According to r2SCAN, PtSi [P4/nmm, No. 129] has a minimum platinum–silicon bond distance d_min of 2.41 Å. According to r2SCAN+U, CrPaO₄ [Pbcn, No. 60] has a minimum chromium–oxygen bond distance d_min of 1.97 Å and a minimum protactinium–oxygen bond distance d_min of 2.13 Å.